Calculated properties

| crystal | space group | system | theory | remark | result |
|---|---|---|---|---|---|
| TiMo2WFe8 | P3m1 | - | PBE | - | density of states within about 0.4 eV of the Fermi energy 1.383 states/eV per atom |
| Ir2NiSi6 (100) surface | Immm | 7.8 Å thick film | RPBE | - | E_vac − EF 4.65 eV |
| InGaAl2Sb4 | Cm | (010) surface, 4.4 Å film | LAK | - | calculated bandgap energy 1.48 eV |
| Zr2Au | I4/mmm | Ag-on-Au substitution (Ag_Au), 1 of 9 replaced | PBE | doubtful: the average over energy may be far from the value at the Fermi level itself, and can even change the other way | density of states within about 0.4 eV of the Fermi energy 0.684 states/eV per atom |